Simulation summary

Formula; Space group; Case; Theory; Result; expt.
rock-salt vanadium monocarbide; Fm3̄m; -; PBEsol+SOC; "electronic DOS in a window of about ±0.2 eV centered on the Fermi energy 0.543 states/eV per atom; Fermi-surface average of vF 4.807 10⁵ m/s"; -
WC-type niobium mononitride; -; (112̄0) plane strained biaxially by +2%, remaining dimensions unchanged; LDA (VWN); calculated Eg 0.00 eV; unstrained NbN (δ, cubic, Fm-3m): band gap = 0 eV (a metal, no gap)